First-principles data

Formula; Space group; Theory; Net moment [μB per atom]
SrZn3Ga; I-4m2, #119; r2SCAN meta-GGA; 0.00